Computed values

Task: estimate the rev-vdW-DF2 result for the band of the symmetric Ge-H stretch of GeH3 bonded to Ge (one mode per cell) at the reacting site after the step GeH4(g) → GeH3* + H* (at the two atoms of one dimer (bare Ge and bare Ge)) on Si (001) (2×1 phase, H-capped elsewhere) (2.4 nm² supercell) (remark: not checked against measurements; the product may have lower forms).
Answer: infrared intensity (per cell, field normal to the surface) 29 km/mol

Q: What does DFT-PBEsol give for the band of the rock of CH3 bonded to C (mixed with the rock of CH3 bonded to N; rock of CH2 bonded to C and N; the 2nd highest in wavenumber of 4 such; 3 modes per cell) at the reacting site after the step Hf(NEtMe)4 → Hf(NEtMe)3* + NEtMe* on bare (0001) facet of β-phase Si3N4 (1.5 nm² supercell) (remark: not checked against measurements; the product may have lower forms; rough, from few k-points)?
A: The infrared intensity (per cell, summed over both in-plane directions) is 51 km/mol.

Q: What does DFT-PBEsol give for the band of the scissor of NH2 bonded to Si (the higher in wavenumber of 2 such; 4 modes per cell) on low-cristobalite SiO2(101) (NH2 coverage: 4.9 nm⁻²) (1.6 nm² supercell) (remark: not checked against measurements; one of several forms of this termination)?
A: The infrared intensity (per cell, field normal to the surface) is 98 km/mol.

Task: estimate the r²SCAN+rVV10 result for the band of the antisymmetric Hf-O stretch of O bonded to two Hf (mixed with the antisymmetric Hf-O stretch of O bonded to three Hf; one mode per cell) at the reacting site after the step (O)2HfCl2* + H2O → (O)2HfCl(OH)* + HCl (earlier: HfCl4 binds at O-H and loses Cl as HCl, then the grafted group loses Cl as HCl to another O-H) on hydroxylated monoclinic HfO2(-111), with 2.3 terminal OH and 2.3 bridging OH per nm² (1.3 nm² cell) (remark: not checked against measurements; the product may have lower forms).
Answer: infrared intensity (per cell, field normal to the surface) 0.4 km/mol

Task: estimate the DFT-PBEsol result for the band of the Ge-Cl stretch of Cl bonded to Ge (one mode per cell) at the reacting site after the step HfCl4 → HfCl3* + Cl* on bare buckled-dimer Ge(100)-p(2×2) surface (1.3 nm² supercell) (remark: not checked against measurements; the product may have lower forms).
Answer: infrared intensity (per cell, field normal to the surface) 3.9 km/mol

Task: estimate the DFT-PBEsol result for the band of the bend of OH bonded to two Al and Hf (the higher in wavenumber of 2 such; 2 modes per cell) at the reacting site after the step O-H* + HfCl4 → O-HfCl3* + HCl on hydroxylated α-Al2O3(0001) surface with 15.3 bridging OH groups per nm² (1.4 nm² supercell) (remark: not checked against measurements; the product may have lower forms; rough, from few k-points).
Answer: infrared intensity (per cell, summed over both in-plane directions) 250 km/mol